{"compound": "CdCN2 (cadmium carbodiimide)", "space_group": "R-3m, no. 166", "method": "B1WC", "calculated bandgap [eV]": 3.52}
{"compound": "intermetallic NaLi5", "space_group": "P-62m, no. 189", "method": "r2SCAN", "calculated bandgap [eV]": 0.00}
{"compound": "NiGe (nickel monogermanide)", "space_group": "P4/nmm, no. 129", "system": "-4.5% biaxial strain in the (110) plane", "method": "PBEsol+DMFT", "calculated bandgap [eV]": 0.00}
{"compound": "Zr3SnH (zirconium tin hydride)", "space_group": "Pm-3m, no. 221", "method": "HSE06", "calculated bandgap [eV]": 0.00}
{"compound": "Zr2TaNbGe2 (zirconium tantalum niobium germanide)", "space_group": "Immm, no. 71", "system": "+3% biaxial strain in the (001) plane, other dimensions held", "method": "r2SCAN", "calculated bandgap [eV]": 0.00}
{"compound": "AgNiSb2 (silver nickel antimonide)", "space_group": "P-3m1, no. 164", "method": "HISS", "calculated bandgap [eV]": 0.00}
{"compound": "intermetallic HfTa2W3", "space_group": "Cmm2, no. 35", "method": "HSE06", "calculated bandgap [eV]": 0.00}
{"compound": "CuAgIn2Se2Te2", "space_group": "P1", "system": "+2.25% shear strain between [010] and [100]", "method": "PBEsol", "calculated bandgap [eV]": 0.00}
{"compound": "Cs2RbMg3H9 (cesium rubidium magnesium hydride)", "space_group": "R-3m, no. 166", "method": "rev-vdW-DF2", "calculated bandgap [eV]": 2.84}
{"compound": "Fr2Na3Cl5 (francium sodium chloride)", "space_group": "C2/m, no. 12", "method": "HISS", "calculated bandgap [eV]": 6.34}
{"compound": "CsScS2 (cesium scandium sulfide)", "space_group": "P6_3/mmc, no. 194", "system": "at 3 GPa", "method": "DD-r2SCANH", "calculated bandgap [eV]": 3.09}
{"compound": "HfTa2NbC4 (hafnium tantalum niobium carbide)", "space_group": "Pmm2, no. 25", "method": "PBEsol", "calculated bandgap [eV]": 0.00}